Crystal  Symmetry  Method  Average Bader volume of Co [Å^3]  Average Bader volume of H [Å^3]  Average Bader volume of P [Å^3]  Average Bader volume of O [Å^3]
Co2P2O7·2H2O  P2_1/c  r2SCAN+U  9.4  2.0  2.8  14.5